Computed values

- rock-salt niobium carbide(110), 11.0 Å film: DFT (PBEsol) average nearest-neighbor distance 2.172 Å, slab thickness d between the centres of the outermost atoms 9.447 Å, closest atom–atom distance 2.083 Å
- ordered ZnTe0.75Se0.25 [P-43m, No. 215]: SevenNet-0 (machine-learned potential) cell volume per atom 28.1 A^3/atom